Simulation summary

Compound, Symmetry, Case, lab value, Functional, Remark, Result
MnAu₉Cu₂, "P4/mmm, No. 123", -, -, PBEsol+SOC, -, "density of states within about 0.4 eV of the Fermi level 0.388 states/eV per atom; largest spin moment on one atom 4.016 μB; largest orbital moment on one atom, in size 0.020 μB"
Si₅Ge₆C, "Pm, No. 6", at 3 GPa, -, r2SCAN, -, density of states within about 0.4 eV of the Fermi level 0.053 states/eV per atom
AlP₅N₅As, "P-6m2, No. 187", -, -, r2SCAN+D3(BJ), -, density of states within about 0.4 eV of the Fermi level 0.427 states/eV per atom
Hf₃NbO₈, "Cmmm, No. 65", +3% uniaxial strain along [010], -, r2SCAN, -, "density of states within about 0.4 eV of the Fermi level 0.410 states/eV per atom; energy relative to the unstrained cell 13.82 meV/atom; uniaxial stress, positive in tension 14.15 GPa"
LaMnAl₆, "P4/mmm, No. 123", no spin, -, PBEsol, -, density of states within about 0.4 eV of the Fermi level 0.791 states/eV per atom; energy relative to the ferromagnetic start 239.1 meV per Mn atom
TaAs, "Cmcm, No. 63", -, -, AM05, -, density of states within about 0.4 eV of the Fermi level 0.476 states/eV per atom
TiW₂Mo₄Al, "R-3m, No. 166", R-3m order with 50% unlike pairs, -, rMS-RPBEl, -, density of states within about 0.4 eV of the Fermi level 0.888 states/eV per atom
AgMnTiS₄, "Imma, No. 74", -, -, HSE06, -, density of states within about 0.4 eV of the Fermi level 0.215 states/eV per atom; largest spin moment on one atom 3.826 μB
Pd₅AuCu₈, "Amm2, No. 38", -, -, optB88-vdW, -, density of states within about 0.4 eV of the Fermi level 0.410 states/eV per atom
HfNb₃In₂, "P1, No. 1", "-3% biaxial strain in the (001) plane, other dimensions held", -, PBEsol, -, "density of states within about 0.4 eV of the Fermi level 0.721 states/eV per atom; energy relative to the unstrained cell 36.96 meV/atom; mean in-plane stress, positive in tension -11.17 GPa"
Sn₃Pt₂Se₁₀, "P-3m1, No. 164", +2% biaxial strain in the (0001) plane, -, rev-vdW-DF2, -, "density of states within about 0.4 eV of the Fermi level 0.225 states/eV per atom; energy relative to the unstrained cell 7.171 meV/atom; mean in-plane stress, positive in tension 2.360 GPa"
Ta₆CrMo₅, "Immm, No. 71", +3% biaxial strain in the (010) plane, -, r2SCAN, -, "density of states within about 0.4 eV of the Fermi level 0.818 states/eV per atom; energy relative to the unstrained cell 35.34 meV/atom; mean in-plane stress, positive in tension 11.15 GPa"
In₂SnGeGa₂Te₆, "Amm2, No. 38", -, -, PBEsol, -, density of states within about 0.4 eV of the Fermi level 0.416 states/eV per atom
TaCo, "Pmma, No. 51", on the lattice of TaIr, -, HSE06, -, density of states within about 0.4 eV of the Fermi level 0.697 states/eV per atom
MgMnCoPt, F-43m, -, -, r2SCAN, -, density of states within about 0.4 eV of the Fermi level 0.739 states/eV per atom; spin polarisation near the Fermi level -47.25 %; largest spin moment on one atom 3.795 μB
Ba₃ZrTiRuO₉, "Amm2, No. 38", on the lattice of Sr3ZrTiRuO9, -, PBEsol, -, density of states within about 0.4 eV of the Fermi level 0.270 states/eV per atom
ZrTa₃C₂, "C2/m, No. 12", -, -, SCAN, -, density of states within about 0.4 eV of the Fermi level 0.476 states/eV per atom
Sn2Si4C3Ge3, Pmm2, -2% biaxial strain in the (010) plane, -, r2SCAN, -, "density of states within about 0.4 eV of the Fermi level 0.059 states/eV per atom; energy relative to the unstrained cell 9.098 meV/atom; mean in-plane stress, positive in tension -4.165 GPa"
Ti₄CoAg₈Al₃, "P4/mmm, No. 123", at 8 GPa, -, PBEsol, doubtful, density of states within about 0.4 eV of the Fermi level 0.853 states/eV per atom; spin polarisation near the Fermi level -16.47 %; largest spin moment on one atom 1.620 μB
PuIn₃, "P4/mmm, No. 123", -, -, r2SCAN, not the ground state, density of states within about 0.4 eV of the Fermi level 0.940 states/eV per atom; largest spin moment on one atom 5.242 μB
MnAu₄, "C2/m, No. 12", -, "MnAu4 (I4/m): ordered moment = 4.15 μB (for Mn, ordered alloy)", WC, not the ground state, density of states within about 0.4 eV of the Fermi level 0.374 states/eV per atom; largest spin moment on one atom 4.011 μB
Zr₃TaSe₈, "C2/m, No. 12", -, -, HSE06, -, density of states within about 0.4 eV of the Fermi level 0.283 states/eV per atom
Fe₂Co₅Ni₅, "C2/m, No. 12", +0.5% biaxial strain in the (010) plane, -, HSE06, -, density of states within about 0.4 eV of the Fermi level 0.283 states/eV per atom; spin polarisation near the Fermi level -27.11 %; largest spin moment on one atom 3.335 μB
SrCaNi8Sn4, I422, +0.8% biaxial strain in the (110) plane, -, MS-B86bl, -, density of states within about 0.4 eV of the Fermi level 0.722 states/eV per atom
CsTlTcFCl₅, "P4₂mc, No. 105", -, -, PBEsol, -, density of states within about 0.4 eV of the Fermi level 0.870 states/eV per atom; highest zone-centre vibration of the computed cell 535.8 cm⁻¹; energy relative to the Imm2 order -3.250 meV/atom
LaPdZn, "Pnma, No. 62", "+2% uniaxial strain along [001], other dimensions held", -, BEEF-vdW, -, density of states within about 0.4 eV of the Fermi level 0.687 states/eV per atom
Pt₂NiZn, "I4/mmm, No. 139", spins ferromagnetic, -, HSE06, -, density of states within about 0.4 eV of the Fermi level 0.211 states/eV per atom; spin polarisation near the Fermi level -4.60 %; largest spin moment on one atom 1.329 μB
Ca2In, Pnma, +2% biaxial strain in the (001) plane, -, r2SCAN, -, "density of states within about 0.4 eV of the Fermi level 0.740 states/eV per atom; energy relative to the unstrained cell 4.427 meV/atom; mean in-plane stress, positive in tension 1.145 GPa"
G-phase MnAl₁₂, -, +0.75% biaxial strain in the (001) plane, -, rMS-RPBEl, -, "density of states within about 0.4 eV of the Fermi level 0.285 states/eV per atom; energy relative to the unstrained cell 1.100 meV/atom; mean in-plane stress, positive in tension 1.538 GPa"
Ta₂Re₂STe₇, "P3m1, No. 156", -, -, LDA, -, density of states within about 0.4 eV of the Fermi level 0.766 states/eV per atom; largest spin moment on one atom 0.000 μB
Zr₃W₃C₅, "Cm, No. 8", +2% biaxial strain in the (001) plane, -, LAK, -, density of states within about 0.4 eV of the Fermi level 0.367 states/eV per atom
TaVIr2, I4mm, -, -, PBEsol, -, density of states within about 0.4 eV of the Fermi level 0.936 states/eV per atom